Simulation summary

crystal  symmetry  case  functional  remark  result
Al6 As3 P2 Sb1  Pmm2  -  PBEsol  -  a 4.023 Å; length of lattice vector b 4.023 Å; unit cell dimension c 17.02 Å
Ni1 P1 V1  P-62m  neutral vanadium on the P site (9-fold site), calculated in a cell of 27 atoms  PBEsol  -  average DOS within approximately ±0.4 eV of the Fermi level 0.977 states/eV per atom
CsKZn2P2  C2/m  -  PBEsol  -  average volume per atom 26 Å³/atom
Al1 Be1 Ga1 Se4  I-4  Pb at the Al position (Pb_{Al}), 1 out of 8  LMBJ  doubtful  total magnetization of the cell 1 μB
Y8Si3Ge5O28  P1  -  PBEsol  -  formation enthalpy -2.9 eV per atom
Cl1 Nd1 Te1  P4/nmm  -  r²SCAN  -  calculated VBM–CBM gap 0.3 eV
AlB2-type ScB2  P6/mmm  Pb at the Sc position (Pb_{Sc}), Pb doping level: 6.25%  r2SCAN-L  -  average DOS within approximately ±0.4 eV of the Fermi level 0.280 states/eV per atom
K2Cu2SiC3  I4mm  -  HSE06  -  average electron effective mass 0.51 m_e